According to harmonic transition-state theory on r2SCAN+rVV10//rev-vdW-DF2, the surface reaction CH3C(CH)CH2_ads → CH2C(CH)CH2_ads + H_ads on single-crystal Ru(10-15) (remark: the same calculation in rev-vdW-DF2 missed its lab check on barriers) has a log10 of the forward rate constant in s⁻¹ at 200 °C of 13.0, a log10 of the forward rate constant in s⁻¹ at 300 °C of 13.1, a log10 of the forward rate constant in s⁻¹ at 400 °C of 13.1 and a log10 of the backward rate constant in site⁻¹ s⁻¹ at 300 °C and unit coverages of 5.7.

According to harmonic transition-state theory on rev-vdW-DF2, the reaction Mo(N(CH3)2)4* → Mo(CH3NCH2)(N(CH3)2)3* + H* on Mo(110) precovered with 11.4 Si per nm² (1.75 nm² cell) (remark: this method missed its lab check on clean surfaces' barriers; includes a transfer of charge that depends on the cell, and is probably overstated; may be too fast, as any rise to the separated fragments isn't counted) has a log10 of the forward rate constant in s⁻¹ at 200 °C of 8.0, a log10 of the forward rate constant in s⁻¹ at 300 °C of 8.7 and a log10 of the forward rate constant in s⁻¹ at 400 °C of 9.2.